Simulation summary

Se-substitutional Y in freestanding ML 2H-MoSe₂ by HSE06 (remark: such sites, shapes and spins missed their lab check) → total spin magnetization for charge state -1 0.0 μ_B, nearest-neighbor distance of the Y atom (to Mo) in the -1 charge state 2.89 angstrom, Bader (QTAIM) charge of the Y atom, q = -1 1.51 e
V_O defect in the interface region of a-HfO₂ on a-In₂O₃, 5.3 Å into the amorphous In2O3 from interface 2, at a site bonded to 4 In by HSE06 (remark: one site in one model; the defect moves or rebonds away from this site) → integrated spin density in charge state +2 0.00 μ_B, shortest distance between In atoms on opposite sides of the vacancy, charge state +2 3.51 angstrom